Formula & Space group & System & Theory & Density of states within about 0.4 eV of the Fermi energy [states/eV per atom] \\
\hline
Y-Pd-Cu compound Y2Pd5Cu5 & Pmmm, no. 47 & cadmium-for-palladium substitution (Cd_Pd) (next to 4 Cu, 5 Pd and 3 Y), 1 of 10 replaced & r²SCAN & 0.368 \\